Simulation summary

We ran PBE0-D3(BJ)//ωB97X-D3(BJ) on dissociative electron capture by InF$_2$(NH$_2$) in the gas phase giving InF$_2$ + NH$_2$⁻ (remark: not checked against measurements) and found that its thermochemical threshold at 0 K is 2.21 eV.
We ran ωB97M-V//ωB97X-D3(BJ) on the gas-phase dissociative ionization e⁻ + MgF → Mg + F⁺ + 2 e⁻ (remark: not checked against measurements) and found that its thermochemical threshold at 0 K is 21.69 eV.
When MoCl5 adsorbed on a full inhibitor layer of aniline (bound by aniline → C6H6N* + H*; 1.4 per nm²), less one molecule per cell, on dried non-crystalline SiO$_2$ featuring exposed, strained Si sites and free OH groups at an areal density of 1.4 nm⁻² (surface cell area 1.45 nm²) is calculated with transition-state theory on HSE06-D3(BJ)//r2SCAN+rVV10 (remark: not checked against measurements; one patch of a glass that a learned potential made; the slab has a lower form; with estimated vibrations), the Arrhenius activation energy for molecular desorption (400 °C) is 1.05 eV, the base-10 logarithm of the rate constant for desorption of the intact molecule in s⁻¹ at 250 °C is 7.1, the base-10 logarithm of the rate constant for desorption of the intact molecule in s⁻¹ at 400 °C is 9.4 and the base-10 logarithm of the rate constant for desorption of the intact molecule in s⁻¹ at 550 °C is 10.8.
We ran DD-PBE0 on HSE06 geometries on the vacancy–C complex (V$_\text{Al}$–C$_\text{Al}$) in alpha-aluminum oxide (space group No. 167) (charge +1, spin 3/2, about C1 symmetry, nucleus: O with 4 Al at 1.86 to 2.04 Å, 6.26 Å from the atom with the most spin) (remark: a state with opposed spins is lower; the ground state is unsure) and found that its isotropic ¹⁷O hyperfine constant A$_{iso}$ is -10.2 MHz, its electron–nuclear dipolar coupling constant T for ¹⁷O (A∥ = A$_{iso}$ + 2T) is -7.32 MHz, its nuclear quadrupole coupling constant of ¹⁷O is 3.14 MHz and its N↑ − N↓ in the atom's Voronoi cell is 0.123 electrons.
We ran LC-ωPBE-D3(BJ)/SMD//B3LYP-D4 on aqueous-phase silicon–nitrogen bond hydrolysis assisted by H$_2$SO$_4$ in silicon nitride modeled as the Si(NHSiH$_3$)$_2$F-NHSiH$_3$ cluster (associative reaction path, 1 M etchant as a preformed complex, 3 added explicit waters) (remark: this method missed its lab check) and found that its Gibbs free energy of association of the separated reactants into the reactant complex at 25 °C is 26.7 kJ mol⁻¹, its Gibbs free energy at 25 °C of adduct intermediate Int1 referenced to the infinitely separated reactants is -0.5 kJ mol⁻¹, its Gibbs free energy of the second transition state (H transfer) relative to the separated reactants at 25 °C is 9.7 kJ mol⁻¹, its relative free energy at 25 °C of the adduct formed as the second intermediate, with the sum of the isolated reactants set to zero is 4.4 kJ mol⁻¹, its free energy of the Si–O bond-forming transition state TS3 relative to the isolated reactants at 25 °C is 26.3 kJ mol⁻¹ and its G(INT3, adduct) − G(separated reactants) at 25 °C is -13.0 kJ mol⁻¹.
When the reaction SbH* → Sb* + H* (decomposition of an adsorbed fragment; the group's H moves to a surface Si atom that is two bonds from its site) bridging the two atoms of one dimer (Si and Si) on Si(001)-(2×1), bare except at the reaction site (2.36 nm² supercell) is calculated with RPBE//r2SCAN+rVV10 (remark: r2SCAN+rVV10 missed its lab check on barriers), the activation energy barrier (E$_a$) is 0.37 eV and the barrier for the reverse reaction is 0.77 eV.
When the vacancy–Y complex (V$_\text{O}$–Y$_\text{Hf}$) in monoclinic hafnia (space group No. 14) (charge 0, spin 1/2, on the O site with 3 Hf at a mean 2.08 Å, about C1 symmetry, nucleus: Hf with 6 O at 2.04 to 2.23 Å, 3.45 Å from the atom with the most spin) is calculated with hybrid DFT (HSE06) (remark: hardly checked against measurements for such a metal; the orbital term is left out, and may be large; the isotropic part lacks core polarization), the A$_{iso}$(¹⁷⁷Hf) is 80.9 MHz and the dipolar ¹⁷⁷Hf hyperfine coupling constant T (A∥ = a$_{iso}$ + 2T) is 10.2 MHz.
When the gas-phase reaction Al(CH3CH(CH2)CH3)2I → Al(CH3CH(CH2)CH3)2 + I is calculated with CCSD(T)//PBE0-D3(BJ) (remark: not checked against measurements), the heat of reaction, ΔH, at 298 K is 368.3 kJ mol⁻¹.